compound & space group & system & theory & remark & result \\
\hline
Mg2PbHg4S7 & R3m & - & PET-OMat-S (machine-learned potential) & - & volume 26.9 Å³ per atom \\
Ru$_{7}$Ir & Fm-3m, no. 225 & shear strain of +0.75% between the [110] and [001] directions & TM & - & calculated band gap 0.00 eV \\
AlCu$_{3}$Ni & I4mm, no. 107 & - & EAM (force field) & doubtful: it relaxed to a cell whose proportions differ from the given one's by over 8% & C11 107.7 GPa; C12 114.0 GPa; C13 106.9 GPa; C33 122.1 GPa; C44 66.83 GPa \\
Cu2ZnSnS4 & I-4 & at 8 GPa & HSE06 hybrid DFT & - & dilatation ΔV/V -8.608 % \\